r2SCAN+rVV10 predicts that one Li atom on free-standing pristine monolayer 1T-ZrS2 (at the transition state for passing through) (remark: the spin state depends on the k-mesh) has a Hirshfeld moment on Li of 0.00 μ_B and a total spin moment M_tot of 1 μ_B.